DFT results

Within DFT (LDA), Ta6Mo5Co [Immm] is found to have a D(E) averaged from about 0.4 eV below to about 0.4 eV above E_F of 0.644 states/eV per atom.
Within DFT (PBEsol), the (100) surface of Rh2In2Sn [P4/mbm] (3.5 Å film) is found to have a work function φ of 4.23 eV.
the monoclinic NiIrO4(0 0 1) surface [P2/c] (7.5 Å film) was studied in DFT (PBEsol) (remark: doubtful), where its surface energy per unit area equals 1.31 J m-2.
Within MACE-MPA-0 (machine-learned potential), the monoclinic Cr2FeSe4(0 1 0) surface [C2/m] (7.2 Å film) is found to have a surface energy per unit area of 0.55 J m-2.
Within DFT (PBEsol), monoclinic Ga2InP2Sb [Cm] is found to have a longitudinal sound velocity v_l (polycrystalline) of 4.823 km s⁻¹, a transverse elastic wave velocity in the polycrystal of 2.739 km s⁻¹ and a Debye temperature (elastic) of 312.8 K.
Within hybrid DFT (HSE06), Nb substituting for Zr in Zr3O [P6322] (1 in 18) is found to have a D(E) averaged from about 0.4 eV below to about 0.4 eV above E_F of 0.471 states/eV per atom.
Within hybrid DFT (HSE06), a (100) film of ZrMn2Ge2 (about 8 Å thick (on the ordered crystal's own axes)) is found to have a theoretical bandgap of 0.00 eV.
Within rVV10, trigonal SnZr2HfSe8 [P-3m1] is found to have a theoretical maximum gap around the Fermi energy of 0.221 eV and a theoretical E_LUMO − E_HOMO of 0.221 eV.